Relaxed structures from a DFT study of Si on C's site near the interface of SiO2 on the polar faces of 4H-SiC (model 3)

They can include metastable forms and reference structures, such as a clean host or a free molecule. Learned potentials proposed many of the starting structures, and made any amorphous part.

A periodic cell (C90H8O62Si120, charge +2), relaxed in HSE06:
280
Lattice="11.0972 0 0 -0.4268 11.089 0 -0.2774 0.1456 26.3739" pbc="T T T"
C 4.132 4.481 0.593
C 3.289 7.471 0.585
C 0.053 0.039 0.739
C 8.051 0.771 0.653
C 5.041 1.508 0.682
C 1.966 2.164 0.725
C 10.148 2.994 0.707
C 7.147 3.749 0.661
C 1.167 5.207 0.738
C 5.521 9.634 0.673
C 9.313 5.956 0.775
C 6.325 6.697 0.752
C 0.349 8.159 0.786
C 8.528 8.971 0.792
C 2.424 10.398 0.826
Si 3.719 2.733 1.199
Si 2.879 5.727 1.243
Si 9.787 1.246 1.251
Si 6.756 2.006 1.27
Si 0.741 3.481 1.317
Si 8.868 4.224 1.278
Si 5.86 4.965 1.273
Si 8.046 7.199 1.311
Si 5.024 7.93 1.281
Si 7.19 10.169 1.347
Si 4.199 10.869 1.265
Si -0.09 6.444 1.352
Si 2.044 8.645 1.362
Si 10.243 9.434 1.389
Si 1.636 0.529 1.606
C 3.721 2.739 3.132
C 9.744 1.261 3.187
C 6.748 1.993 3.163
C 0.762 3.482 3.218
C 8.882 4.215 3.179
C 5.877 4.96 3.187
C 2.893 5.714 3.169
C -0.083 6.448 3.243
C 8.037 7.216 3.2
C 5.024 7.932 3.191
C 7.181 10.146 3.228
C 4.179 10.873 3.189
C 2.053 8.652 3.257
C 10.191 9.415 3.275
C 1.624 0.529 3.403
Si 5.439 3.2 3.735
Si 6.313 0.275 3.819
Si 8.454 2.493 3.796
Si 2.471 3.984 3.804
Si 10.587 4.723 3.832
Si 7.63 5.472 3.755
Si 4.589 6.209 3.778
Si 6.739 8.42 3.825
Si 3.753 9.157 3.849
Si 3.352 1.03 3.865
Si 0.323 1.779 3.888
Si 1.622 6.933 3.858
Si 9.743 7.689 3.857
Si 0.781 9.873 3.93
Si 8.893 10.639 3.853
C 5.438 3.18 5.631
C 7.649 5.479 5.65
C 6.31 0.27 5.725
C 8.447 2.501 5.713
C 2.474 3.988 5.722
C 10.595 4.731 5.738
C 4.59 6.211 5.721
C 6.734 8.415 5.732
C 3.333 1.031 5.761
C 0.329 1.778 5.778
C 1.625 6.939 5.762
C 9.734 7.691 5.758
C 3.752 9.159 5.755
C 0.774 9.888 5.811
C 8.879 10.638 5.757
Si 5.934 4.912 5.995
Si 6.738 1.992 6.293
Si 3.734 2.756 6.349
Si 8.894 4.228 6.301
Si 8.026 7.206 6.347
Si 1.614 0.538 6.392
Si 9.724 1.273 6.362
Si 0.769 3.503 6.368
Si 2.885 5.7 6.372
Si -0.087 6.46 6.375
Si 5.034 7.937 6.367
Si 2.051 8.659 6.407
Si 10.158 9.411 6.4
Si 7.168 10.137 6.352
Si 4.176 10.886 6.37
C 9.713 1.284 8.25
C 6.703 1.989 8.199
C 3.669 2.718 8.248
C 8.906 4.267 8.205
Si 5.774 5.061 8.185
C 8.07 7.269 8.247
C 1.588 0.535 8.293
C 0.768 3.517 8.269
C 2.83 5.739 8.274
C -0.103 6.488 8.274
C 4.993 7.983 8.267
C 2.039 8.671 8.303
C 10.164 9.438 8.297
C 7.155 10.134 8.252
C 4.15 10.906 8.259
Si 10.993 0.055 8.937
Si 8.03 0.742 8.865
Si 4.968 1.532 8.888
Si 2.002 2.237 8.929
Si 10.189 2.983 8.879
Si 7.41 3.513 8.898
Si 1.135 5.254 8.93
Si 9.305 6.015 8.898
Si 8.488 8.955 8.931
Si 5.429 9.701 8.899
Si 2.448 10.399 8.925
Si 3.886 4.384 9.031
Si 6.407 6.977 8.998
Si 3.3 7.443 8.954
Si 0.333 8.206 8.955
C 7.984 0.786 10.726
C 10.128 3.01 10.747
C 7.142 3.772 10.674
C 10.965 0.082 10.844
C 4.961 1.551 10.763
C 2.019 2.294 10.835
C 1.15 5.259 10.826
C 9.302 6.014 10.775
C 6.32 6.782 10.828
C 8.451 8.929 10.841
C 5.425 9.674 10.78
C 2.438 10.418 10.818
C 4.075 4.486 10.871
C 3.288 7.44 10.859
C 0.325 8.227 10.874
Si 6.679 2.01 11.293
Si 8.89 4.288 11.325
Si 5.826 5.029 11.309
Si 9.649 1.308 11.441
Si 0.723 3.532 11.432
Si 4.995 7.96 11.446
Si 7.138 10.151 11.403
Si 4.145 10.904 11.415
Si 1.585 0.567 11.459
Si 3.72 2.772 11.534
Si 2.827 5.728 11.542
Si -0.1 6.506 11.491
Si 8.029 7.198 11.497
Si 2.034 8.714 11.518
Si 10.141 9.459 11.537
C 6.695 2.024 13.086
C 8.886 4.279 13.128
C 5.838 5.009 13.114
C 1.586 0.611 13.332
C 0.687 3.541 13.3
C 5.005 7.909 13.299
C 7.124 10.131 13.265
C 4.171 10.906 13.289
C 9.588 1.325 13.352
C -0.078 6.514 13.401
C 8.02 7.133 13.4
C 2.064 8.749 13.443
C 3.773 2.794 13.484
C 2.839 5.701 13.477
C 10.138 9.485 13.485
Si 6.307 0.353 13.784
Si 0.218 1.817 13.854
Si 8.262 2.678 13.858
Si 5.628 3.324 13.896
Si 10.495 4.787 13.907
Si 7.517 5.288 13.889
Si 4.616 6.161 13.892
Si 6.723 8.378 13.872
Si 3.337 1.037 13.952
Si 9.707 7.713 14.049
Si 3.834 9.188 13.999
Si 8.76 10.684 14.01
Si 2.361 3.931 14.075
Si 1.632 7.03 14.075
Si 0.787 10.018 14.089
C 7.144 3.752 15.095
O 6.452 0.597 15.385
O 0.056 1.887 15.457
O 10.162 4.846 15.52
O 4.877 5.94 15.484
H 9.706 7.694 15.528
O 6.692 8.283 15.487
O 3.394 0.844 15.563
O 4.217 9.175 15.615
O 8.44 10.697 15.632
O 2.012 3.642 15.686
O 1.755 7.254 15.695
O 0.981 10.268 15.722
H 7.146 3.745 16.179
Si 0.971 2.66 16.539
Si 5.536 8.77 16.517
Si 7.1 11.132 16.465
Si 2.364 0.179 16.623
Si 10.481 4.906 17.113
Si 4.707 6.057 17.087
Si 1.85 6.776 17.248
O 1.664 1.461 17.344
O 6.282 9.984 17.28
O 7.91 1.23 17.459
O -0.045 3.446 17.512
O 0.579 5.877 17.467
O 3.165 5.887 17.46
O 5.198 7.548 17.508
O 5.501 4.873 17.809
O 2.684 10.537 17.829
O 9.305 5.531 18.026
O 1.817 7.845 18.449
Si 7.609 1.682 18.963
O 7.04 3.19 19.001
Si 5.726 4.105 19.215
O 10.502 7.655 19.44
Si 2.571 10.536 19.449
Si 9.609 6.288 19.46
O 4.471 3.172 19.625
O 6.542 0.69 19.679
Si 0.899 8.223 19.747
O 9.008 1.611 19.771
O 3.831 9.624 19.916
O 1.153 9.83 19.862
O 8.162 6.701 20.016
O 3.064 0.944 20.071
O 5.987 5.217 20.351
O 10.395 5.174 20.351
O 5.858 7.864 20.518
Si 3.856 2.182 20.763
Si 6.763 6.559 20.797
Si 4.771 8.943 21.041
O 1.346 7.62 21.191
Si 6.291 0.603 21.29
Si 9.071 1.675 21.377
O 5.042 1.547 21.664
O 5.588 10.164 21.741
O 2.938 3.056 21.756
O 9.448 3.163 21.827
Si 10.362 4.485 21.81
O 10.137 0.633 21.987
O 7.621 1.227 21.971
O 2.812 5.708 22.097
O 3.799 8.155 22.053
Si 2.471 7.279 22.301
O 0.708 4.157 22.423
O 7.11 6.392 22.373
Si 2.305 4.261 22.611
O 9.641 5.538 22.778
O 8.773 9.612 23.255
Si 8.259 5.988 23.421
Si 9.522 11.038 23.425
O 2.031 7.584 23.872
O -0.109 11.013 24.106
O 2.708 4.193 24.201
O 8.678 7.258 24.312
Si 8.087 8.725 24.415
O 9.047 0.803 24.454
O 7.762 4.91 24.492
O 6.481 8.616 24.536
O 5.28 4.099 24.607
O 7.166 2.417 24.661
O 3.981 9.098 24.696
O 5.967 11.097 24.671
O 4.103 6.394 24.767
Si 3.189 7.717 25.04
Si 3.925 4.81 25.087
Si 7.613 0.975 25.168
Si 6.766 3.863 25.173
Si 5.405 9.664 25.184
Si 0.836 0.38 25.548
O 1.37 1.952 25.707
O 8.573 9.415 25.791
O 1.758 10.542 25.796
H 4.768 1.627 25.958
H 9.917 3.152 25.983
H 0.836 5.346 26.013
H 6.057 6.845 26.03
H 9.075 6.13 26.06
H 0.073 8.317 26.063

A periodic cell (C90H8O62Si120, charge +1, net moment 1 μB), relaxed in HSE06:
280
Lattice="11.0972 0 0 -0.4268 11.089 0 -0.2774 0.1456 26.3739" pbc="T T T"
C 4.122 4.49 0.591
C 3.279 7.48 0.579
C 0.044 0.047 0.742
C 8.042 0.781 0.655
C 5.032 1.518 0.684
C 1.958 2.174 0.727
C 10.138 3.002 0.711
C 7.137 3.758 0.662
C 1.153 5.214 0.732
C 6.315 6.706 0.747
C 5.513 9.645 0.668
C 9.303 5.963 0.776
C 0.339 8.167 0.787
C 8.519 8.979 0.794
C 2.416 10.406 0.827
Si 3.711 2.743 1.206
Si 2.864 5.734 1.241
Si 9.778 1.256 1.26
Si 6.746 2.016 1.279
Si 0.731 3.49 1.323
Si 8.857 4.233 1.288
Si 5.85 4.976 1.279
Si 8.036 7.207 1.316
Si 5.016 7.941 1.279
Si 4.191 10.879 1.27
Si -0.101 6.451 1.356
Si 2.035 8.653 1.364
Si 10.234 9.441 1.396
Si 7.182 10.178 1.351
Si 1.629 0.538 1.611
C 3.713 2.749 3.132
C 9.735 1.269 3.19
C 6.739 2.004 3.167
C 0.752 3.491 3.22
C 8.871 4.223 3.182
C 5.864 4.973 3.18
C 2.878 5.724 3.155
C -0.094 6.455 3.243
C 8.026 7.223 3.199
C 5.014 7.946 3.176
C 7.172 10.156 3.229
C 4.172 10.883 3.189
C 2.045 8.66 3.255
C 10.182 9.422 3.276
C 1.616 0.537 3.404
Si 5.431 3.216 3.748
Si 6.306 0.287 3.828
Si 8.445 2.502 3.808
Si 2.463 3.995 3.806
Si 10.574 4.73 3.841
Si 7.613 5.479 3.767
Si 4.57 6.226 3.774
Si 6.728 8.427 3.827
Si 3.746 9.166 3.849
Si 3.345 1.041 3.87
Si 0.315 1.787 3.894
Si 1.612 6.94 3.859
Si 9.732 7.695 3.862
Si 0.773 9.88 3.934
Si 8.884 10.647 3.86
C 5.433 3.197 5.635
C 6.305 0.281 5.729
C 8.441 2.507 5.72
C 2.468 3.995 5.72
C 10.584 4.735 5.742
C 7.632 5.483 5.653
C 4.567 6.233 5.673
C 6.726 8.42 5.73
C 3.328 1.039 5.762
C 0.324 1.783 5.78
C 1.614 6.946 5.759
C 9.725 7.696 5.759
C 3.744 9.17 5.752
C 0.767 9.894 5.811
C 8.873 10.643 5.759
Si 5.892 4.952 6.027
Si 6.73 2.006 6.314
Si 8.879 4.236 6.322
Si 1.611 0.544 6.396
Si 9.718 1.279 6.372
Si 3.735 2.765 6.353
Si 0.765 3.508 6.374
Si 2.885 5.712 6.365
Si -0.095 6.464 6.379
Si 8.016 7.205 6.35
Si 5.022 7.937 6.36
Si 2.046 8.663 6.406
Si 10.152 9.414 6.404
Si 7.162 10.141 6.359
Si 4.172 10.893 6.374
C 6.721 1.972 8.216
C 3.678 2.719 8.249
C 8.924 4.249 8.222
Si 5.819 5.017 8.199
C 8.068 7.26 8.248
C 1.591 0.534 8.294
C 9.717 1.279 8.255
C 0.775 3.511 8.272
C 2.826 5.739 8.27
C -0.107 6.485 8.276
C 4.993 7.986 8.263
C 2.039 8.671 8.301
C 10.164 9.434 8.298
C 7.16 10.127 8.255
C 4.152 10.909 8.262
Si 10.993 0.054 8.934
Si 8.025 0.744 8.864
Si 4.984 1.536 8.887
Si 2.012 2.24 8.925
Si 10.187 2.988 8.878
Si 7.369 3.553 8.912
Si 1.139 5.252 8.921
Si 9.3 5.999 8.896
Si 3.303 7.44 8.944
Si 8.485 8.945 8.926
Si 5.431 9.697 8.892
Si 2.452 10.399 8.922
Si 3.902 4.398 9.013
Si 6.394 6.96 8.981
Si 0.333 8.202 8.951
C 7.995 0.773 10.732
C 7.171 3.747 10.722
C 10.975 0.072 10.844
C 4.978 1.546 10.768
C 2.031 2.286 10.835
C 10.143 2.999 10.753
C 1.158 5.251 10.823
C 9.307 5.997 10.778
C 6.326 6.769 10.821
C 8.458 8.917 10.841
C 5.433 9.666 10.777
C 2.447 10.411 10.817
C 4.087 4.481 10.864
C 3.294 7.434 10.854
C 0.332 8.218 10.872
Si 6.704 2.006 11.305
Si 8.895 4.264 11.335
Si 5.849 5.007 11.301
Si 9.66 1.298 11.436
Si 0.733 3.522 11.426
Si 5.006 7.948 11.435
Si 7.148 10.142 11.398
Si 4.157 10.899 11.409
Si 1.595 0.56 11.453
Si 3.735 2.768 11.523
Si 2.839 5.717 11.53
Si -0.095 6.493 11.482
Si 8.034 7.183 11.486
Si 2.042 8.705 11.511
Si 10.148 9.449 11.53
C 6.706 2.004 13.103
C 8.904 4.268 13.144
C 5.848 4.999 13.115
C 1.597 0.601 13.331
C 0.701 3.532 13.3
C 5.014 7.899 13.295
C 7.133 10.119 13.266
C 4.18 10.894 13.288
C 9.6 1.314 13.354
C -0.069 6.505 13.395
C 8.028 7.121 13.396
C 2.073 8.738 13.444
C 3.784 2.786 13.482
C 2.849 5.693 13.472
C 10.147 9.475 13.483
Si 6.315 0.339 13.786
Si 0.229 1.808 13.849
Si 3.348 1.029 13.944
Si 8.274 2.667 13.864
Si 5.641 3.313 13.895
Si 10.51 4.778 13.906
Si 7.528 5.276 13.887
Si 4.626 6.15 13.881
Si 6.733 8.366 13.863
Si 9.715 7.702 14.04
Si 3.844 9.177 13.992
Si 8.769 10.674 14.005
Si 2.375 3.923 14.068
Si 1.638 7.017 14.066
Si 0.796 10.008 14.082
C 7.153 3.743 15.101
O 6.447 0.564 15.394
O 0.069 1.879 15.456
O 10.202 4.851 15.528
O 4.874 5.937 15.481
H 9.714 7.682 15.521
O 6.702 8.273 15.482
O 3.404 0.84 15.559
O 4.224 9.159 15.615
O 8.45 10.688 15.633
O 2.026 3.638 15.687
O 1.744 7.227 15.695
O 0.991 10.258 15.721
H 7.154 3.74 16.185
Si 0.985 2.653 16.533
Si 5.547 8.757 16.51
Si 7.108 11.111 16.462
Si 2.374 0.174 16.613
Si 10.504 4.897 17.118
Si 4.714 6.052 17.079
Si 1.856 6.768 17.247
O 1.676 1.453 17.343
O 6.299 9.963 17.287
O 7.911 1.213 17.459
O -0.03 3.433 17.515
O 0.599 5.86 17.512
O 3.177 5.891 17.473
O 5.215 7.537 17.509
O 5.505 4.863 17.802
O 2.695 10.537 17.825
O 9.319 5.521 18.026
O 1.821 7.854 18.439
Si 7.609 1.672 18.959
O 7.043 3.181 19
Si 5.731 4.101 19.208
O 10.506 7.66 19.435
Si 2.575 10.538 19.441
Si 9.617 6.289 19.453
O 4.476 3.173 19.628
O 6.538 0.685 19.68
Si 0.905 8.227 19.736
O 9.005 1.601 19.77
O 3.831 9.625 19.918
O 1.155 9.835 19.855
O 8.168 6.705 20.003
O 3.066 0.945 20.068
O 5.995 5.217 20.341
O 10.398 5.186 20.36
O 5.864 7.867 20.511
Si 3.856 2.183 20.762
Si 6.77 6.561 20.785
Si 4.774 8.94 21.038
O 1.352 7.627 21.182
Si 6.289 0.601 21.29
Si 9.067 1.677 21.376
O 5.038 1.544 21.666
O 5.589 10.162 21.74
O 2.937 3.057 21.753
O 9.439 3.168 21.816
Si 10.359 4.487 21.814
O 10.135 0.641 21.992
O 7.617 1.229 21.969
O 3.807 8.145 22.047
O 2.801 5.707 22.091
Si 2.471 7.281 22.298
O 0.705 4.148 22.422
O 7.118 6.392 22.36
Si 2.302 4.26 22.612
O 9.641 5.532 22.792
O 8.765 9.623 23.255
Si 8.255 5.993 23.423
Si 9.515 11.048 23.433
O 2.028 7.593 23.863
O -0.117 11.022 24.11
O 2.704 4.194 24.198
O 8.674 7.27 24.302
Si 8.078 8.736 24.416
O 9.038 0.815 24.454
O 7.746 4.924 24.493
O 6.473 8.627 24.527
O 5.271 4.105 24.605
O 7.163 2.428 24.658
O 3.977 9.103 24.688
O 5.963 11.107 24.665
O 4.091 6.399 24.759
Si 3.183 7.725 25.041
Si 3.917 4.816 25.092
Si 7.604 0.986 25.174
Si 6.756 3.87 25.18
Si 5.398 9.675 25.184
Si 0.827 0.389 25.556
O 1.359 1.961 25.707
O 8.562 9.423 25.79
O 1.751 10.553 25.796
H 4.761 1.638 25.96
H 9.906 3.16 25.987
H 0.814 5.351 26.008
H 6.051 6.852 26.026
H 9.065 6.133 26.061
H 0.061 8.325 26.064

A periodic cell (C90H8O62Si120), relaxed in HSE06:
280
Lattice="11.0972 0 0 -0.4268 11.089 0 -0.2774 0.1456 26.3739" pbc="T T T"
C 4.115 4.496 0.591
C 3.271 7.487 0.575
C 0.037 0.053 0.745
C 8.035 0.787 0.658
C 5.026 1.526 0.686
C 1.951 2.18 0.731
C 10.131 3.008 0.715
C 7.131 3.764 0.664
C 1.144 5.219 0.729
C 6.309 6.713 0.744
C 5.508 9.653 0.665
C 9.295 5.968 0.777
C 0.332 8.173 0.788
C 8.513 8.985 0.797
C 2.41 10.413 0.827
Si 3.705 2.749 1.214
Si 2.854 5.74 1.243
Si 9.772 1.263 1.27
Si 6.739 2.023 1.289
Si 0.724 3.496 1.33
Si 8.851 4.239 1.298
Si 5.844 4.984 1.286
Si 8.028 7.212 1.323
Si 5.01 7.949 1.281
Si 4.185 10.887 1.275
Si -0.109 6.456 1.361
Si 2.028 8.66 1.367
Si 10.228 9.446 1.403
Si 7.176 10.184 1.357
Si 1.624 0.545 1.616
C 3.708 2.756 3.134
C 2.868 5.73 3.147
C 9.729 1.274 3.194
C 6.733 2.012 3.171
C 0.746 3.497 3.222
C 8.863 4.229 3.187
C 5.855 4.981 3.178
C -0.103 6.459 3.244
C 8.018 7.228 3.201
C 5.007 7.956 3.169
C 7.166 10.162 3.231
C 4.166 10.891 3.189
C 2.038 8.667 3.253
C 10.176 9.427 3.278
C 1.611 0.543 3.406
Si 6.3 0.295 3.837
Si 8.438 2.508 3.822
Si 5.427 3.227 3.762
Si 2.458 4.002 3.811
Si 7.602 5.483 3.782
Si 4.558 6.238 3.775
Si 6.72 8.431 3.832
Si 3.341 1.049 3.876
Si 0.309 1.793 3.902
Si 10.566 4.735 3.851
Si 1.604 6.945 3.862
Si 9.724 7.699 3.869
Si 3.74 9.174 3.852
Si 0.766 9.886 3.939
Si 8.878 10.652 3.868
C 5.431 3.209 5.641
C 4.549 6.251 5.649
C 6.302 0.287 5.732
C 8.437 2.51 5.726
C 2.465 4.002 5.72
C 10.577 4.737 5.746
C 7.62 5.486 5.659
C 6.719 8.424 5.73
C 3.737 9.18 5.749
C 3.324 1.046 5.763
C 0.32 1.787 5.782
C 1.604 6.952 5.757
C 9.718 7.699 5.76
C 0.761 9.9 5.811
C 8.868 10.646 5.761
Si 5.861 4.983 6.057
Si 6.727 2.014 6.339
Si 8.87 4.239 6.346
Si 1.609 0.55 6.401
Si 9.714 1.282 6.382
Si 3.738 2.774 6.36
Si 0.763 3.513 6.382
Si 2.88 5.722 6.366
Si -0.103 6.466 6.384
Si 8.008 7.203 6.357
Si 5.011 7.943 6.362
Si 2.041 8.669 6.407
Si 10.146 9.416 6.408
Si 7.157 10.142 6.367
Si 4.169 10.901 6.38
C 6.744 1.942 8.23
C 3.69 2.726 8.25
C 8.949 4.227 8.236
Si 5.853 4.987 8.209
C 8.061 7.249 8.248
C 1.594 0.536 8.296
C 9.724 1.272 8.261
C 0.786 3.505 8.274
C 2.809 5.746 8.267
C -0.117 6.484 8.278
C 4.984 8.006 8.26
C 2.034 8.676 8.3
C 10.163 9.431 8.299
C 7.166 10.116 8.258
C 4.153 10.918 8.264
Si 10.995 0.052 8.932
Si 8.023 0.738 8.863
Si 5.003 1.546 8.883
Si 2.026 2.245 8.921
Si 10.191 2.99 8.876
Si 7.332 3.585 8.906
Si 1.137 5.253 8.915
Si 9.29 5.979 8.891
Si 3.301 7.443 8.935
Si 0.33 8.198 8.947
Si 8.48 8.931 8.922
Si 5.43 9.7 8.886
Si 2.455 10.402 8.919
Si 3.917 4.426 8.988
Si 6.364 6.948 8.954
C 8.006 0.761 10.738
C -0.113 0.064 10.845
C 4.994 1.545 10.77
C 2.042 2.281 10.834
C 10.157 2.988 10.758
C 7.192 3.726 10.753
C 1.163 5.246 10.82
C 9.309 5.982 10.779
C 6.326 6.761 10.81
C 3.298 7.432 10.849
C 8.463 8.908 10.84
C 5.439 9.662 10.775
C 2.454 10.407 10.816
C 4.097 4.481 10.853
C 0.336 8.211 10.87
Si 6.727 2.005 11.309
Si 8.897 4.242 11.337
Si 5.87 4.988 11.285
Si 1.603 0.557 11.447
Si 9.668 1.29 11.431
Si 0.741 3.515 11.42
Si 5.014 7.939 11.423
Si 7.156 10.135 11.393
Si 4.168 10.898 11.402
Si 3.748 2.768 11.508
Si 2.848 5.71 11.516
Si -0.094 6.483 11.473
Si 8.034 7.17 11.471
Si 2.048 8.699 11.503
Si 10.152 9.44 11.523
C 6.715 1.989 13.114
C 5.856 4.991 13.111
C 8.919 4.259 13.153
C 1.604 0.595 13.33
C 0.712 3.525 13.3
C 5.02 7.892 13.289
C 7.139 10.109 13.266
C 4.187 10.886 13.286
C 9.609 1.306 13.356
C -0.062 6.498 13.391
C 8.033 7.112 13.389
C 2.078 8.731 13.442
C 3.794 2.781 13.476
C 2.856 5.687 13.466
C 10.154 9.467 13.482
Si 6.322 0.328 13.785
Si 0.237 1.802 13.845
Si 3.357 1.025 13.935
Si 8.283 2.659 13.867
Si 5.65 3.306 13.889
Si 10.521 4.771 13.901
Si 7.536 5.267 13.88
Si 4.634 6.142 13.868
Si 6.74 8.355 13.854
Si 9.719 7.692 14.031
Si 3.851 9.168 13.984
Si 8.776 10.666 14
Si 2.386 3.918 14.059
Si 1.643 7.008 14.056
Si 0.802 10.001 14.075
C 7.159 3.739 15.103
O 6.443 0.538 15.4
O 0.082 1.875 15.455
O 10.228 4.852 15.531
O 4.87 5.936 15.476
H 9.717 7.672 15.513
O 6.708 8.263 15.478
O 3.413 0.839 15.555
O 4.228 9.148 15.614
O 8.458 10.679 15.634
O 2.04 3.637 15.687
O 1.743 7.212 15.693
O 1 10.252 15.72
H 7.158 3.74 16.187
Si 1 2.651 16.525
Si 5.554 8.747 16.502
Si 7.113 11.095 16.458
Si 2.382 0.172 16.602
Si 10.521 4.892 17.117
Si 4.717 6.048 17.069
Si 1.862 6.765 17.242
O 1.688 1.45 17.341
O 6.31 9.945 17.291
O 7.912 1.198 17.461
O -0.011 3.429 17.517
O 0.606 5.86 17.536
O 3.182 5.89 17.48
O 5.223 7.529 17.507
O 5.506 4.856 17.796
O 2.704 10.537 17.821
O 9.33 5.51 18.027
O 1.828 7.857 18.432
Si 7.607 1.663 18.953
O 7.042 3.174 18.999
Si 5.734 4.098 19.2
Si 9.625 6.287 19.447
O 10.511 7.66 19.433
Si 2.578 10.539 19.433
O 4.478 3.173 19.63
O 6.535 0.682 19.681
Si 0.912 8.227 19.728
O 9.002 1.595 19.771
O 1.159 9.836 19.85
O 3.832 9.626 19.919
O 8.174 6.705 19.996
O 3.067 0.945 20.066
O 6 5.217 20.331
O 10.402 5.19 20.367
O 5.871 7.868 20.507
Si 3.855 2.183 20.761
Si 6.776 6.56 20.777
Si 4.777 8.938 21.034
O 1.358 7.63 21.176
Si 6.286 0.601 21.291
Si 9.063 1.677 21.376
O 5.035 1.542 21.667
O 5.59 10.16 21.74
O 2.934 3.057 21.751
O 9.436 3.171 21.81
Si 10.357 4.488 21.817
O 10.13 0.645 21.996
O 7.612 1.233 21.969
O 3.813 8.137 22.041
O 2.795 5.706 22.088
Si 2.472 7.282 22.297
O 0.703 4.144 22.424
O 7.121 6.389 22.352
Si 2.301 4.259 22.614
O 9.639 5.53 22.798
O 8.761 9.63 23.257
Si 8.251 5.995 23.424
Si 9.509 11.055 23.441
O 2.026 7.6 23.858
O -0.123 11.03 24.114
O 2.704 4.194 24.197
O 8.667 7.276 24.294
Si 8.071 8.742 24.419
O 9.029 0.824 24.454
O 7.738 4.927 24.491
O 6.466 8.634 24.522
O 5.267 4.112 24.605
O 7.156 2.435 24.658
O 3.974 9.107 24.682
O 5.959 11.112 24.662
O 4.081 6.402 24.753
Si 3.178 7.731 25.044
Si 3.913 4.82 25.099
Si 7.596 0.994 25.182
Si 6.749 3.875 25.188
Si 5.392 9.682 25.187
Si 0.82 0.395 25.564
O 1.353 1.968 25.708
O 8.554 9.427 25.79
O 1.745 10.56 25.795
H 4.756 1.647 25.962
H 9.898 3.166 25.992
H 0.799 5.353 26.006
H 6.048 6.857 26.024
H 9.058 6.134 26.063
H 0.053 8.331 26.066
